Task: estimate the LDA result for the (001) surface of CrGe2 (Pnma) (8.2 Å film).
Answer: near-Fermi-level density of states (DOS, window half-width ≈ 0.2 eV) 0.623 states/eV per atom, degree of spin polarisation around EF 2.97 % and largest local magnetic moment (spin contribution) 3.287 μB

Q: What does HSE06 give for the (001) surface of Ca2AgGaN (P21/m) (7.4 Å film)?
A: The near-Fermi-level density of states (DOS, window half-width ≈ 0.2 eV) is 0.241 states/eV per atom.

Task: estimate the r²SCAN+SOC result for the tetragonal AgAl2Ti (110) surface (No. 99) (6.3 Å thick film).
Answer: near-Fermi-level density of states (DOS, window half-width ≈ 0.2 eV) 0.612 states/eV per atom

Q: What does PBEsol give for the tetragonal MoNZr (100) surface (No. 129) (6.4 Å thick film)?
A: The near-Fermi-level density of states (DOS, window half-width ≈ 0.2 eV) is 0.890 states/eV per atom.

Task: estimate the PBEsol result for the orthorhombic Ge2Hf3Ni (100) surface (No. 62) (5.3 Å thick film).
Answer: near-Fermi-level density of states (DOS, window half-width ≈ 0.2 eV) 0.863 states/eV per atom

Task: estimate the HSE06 result for the monoclinic CrNi3Pt (100) surface (No. 12) (6.3 Å thick film) (remark: doubtful).
Answer: near-Fermi-level density of states (DOS, window half-width ≈ 0.2 eV) 0.601 states/eV per atom

Q: What does r²SCAN+D3(BJ) give for the hexagonal Mg3Rh2Y3Zn (10-10) surface (No. 189) (19.2 Å thick film)?
A: The near-Fermi-level density of states (DOS, window half-width ≈ 0.2 eV) is 0.651 states/eV per atom.

Task: estimate the r²SCAN+rVV10 result for tetragonal Ni2VZn (No. 123).
Answer: near-Fermi-level density of states (DOS, window half-width ≈ 0.2 eV) 0.608 states/eV per atom and Fermi-surface average of vF 3.996 10⁵ m/s

Task: estimate the HSE12s result for the (001) surface of BaPtAl2 (Cmcm) (11.0 Å film).
Answer: near-Fermi-level density of states (DOS, window half-width ≈ 0.2 eV) 0.491 states/eV per atom

Q: What does r2SCAN give for orthorhombic neptunium?
A: The near-Fermi-level density of states (DOS, window half-width ≈ 0.2 eV) is 2.090 states/eV per atom.

Q: What does r²SCAN+rVV10 give for monoclinic Al2CFe2La2 (No. 12)?
A: The near-Fermi-level density of states (DOS, window half-width ≈ 0.2 eV) is 0.631 states/eV per atom.

Q: What does PBEsol give for the tetragonal LaSiZn (100) surface (No. 119) (6.3 Å thick film)?
A: The near-Fermi-level density of states (DOS, window half-width ≈ 0.2 eV) is 0.866 states/eV per atom.

Task: estimate the HSE06 result for orthorhombic CuGaSrZn2 (No. 44).
Answer: near-Fermi-level density of states (DOS, window half-width ≈ 0.2 eV) 0.426 states/eV per atom

Q: What does PBEsol give for the monoclinic HfN4Sc5 (100) surface (No. 12) (13.4 Å thick film)?
A: The near-Fermi-level density of states (DOS, window half-width ≈ 0.2 eV) is 0.473 states/eV per atom.

Task: estimate the HSE06 result for tetragonal Au5Ba2Ga (No. 107).
Answer: near-Fermi-level density of states (DOS, window half-width ≈ 0.2 eV) 0.358 states/eV per atom

Q: What does r2SCAN give for a (110) film of Co4Ni (about 8 Å thick ({210} on the underlying cubic axes))?
A: The near-Fermi-level density of states (DOS, window half-width ≈ 0.2 eV) is 0.740 states/eV per atom, the degree of spin polarisation around EF is -65.23 % and the largest local magnetic moment (spin contribution) is 2.121 μB.

Task: estimate the r²SCAN+SOC result for the monoclinic CHf5N4 (100) surface (No. 12) (18.5 Å thick film).
Answer: near-Fermi-level density of states (DOS, window half-width ≈ 0.2 eV) 0.267 states/eV per atom

Q: What does r2SCAN give for MgYAuCu (F-43m)?
A: The near-Fermi-level density of states (DOS, window half-width ≈ 0.2 eV) is 0.594 states/eV per atom and the Fermi-surface average of vF is 6.124 10⁵ m/s.

Task: estimate the PBEsol result for the tetragonal Co2PdTi2 (101) surface (No. 127) (9.3 Å thick film).
Answer: near-Fermi-level density of states (DOS, window half-width ≈ 0.2 eV) 0.904 states/eV per atom

Q: What does r2SCAN give for the rhombohedral In5S2SeTe2 (11-20) surface (No. 166) (8.3 Å thick film)?
A: The near-Fermi-level density of states (DOS, window half-width ≈ 0.2 eV) is 0.342 states/eV per atom.

Q: What does r2SCAN give for the (110) surface of TaRh4Al5 (P4/mmm) (8.3 Å film)?
A: The near-Fermi-level density of states (DOS, window half-width ≈ 0.2 eV) is 0.458 states/eV per atom.

Q: What does PBEsol give for rhombohedral Ag3Al3Cu2 (No. 160)?
A: The near-Fermi-level density of states (DOS, window half-width ≈ 0.2 eV) is 0.290 states/eV per atom, the isotropic shear modulus μ (Hill approximation) is 41.09 GPa, the Young's modulus E in the Hill approximation is 109.9 GPa, the second-order elastic constant C11 is 171.2 GPa, the second-order elastic constant C12 is 83.49 GPa and the second-order elastic constant C13 is 84.70 GPa.

Task: estimate the LDA result for the hexagonal B4TiZr (11-20) surface (No. 191) (6.2 Å thick film).
Answer: near-Fermi-level density of states (DOS, window half-width ≈ 0.2 eV) 0.446 states/eV per atom

Q: What does r2SCAN give for the (100) surface of Mg2Rh2Si (P4/mbm) (9.1 Å film)?
A: The near-Fermi-level density of states (DOS, window half-width ≈ 0.2 eV) is 0.515 states/eV per atom.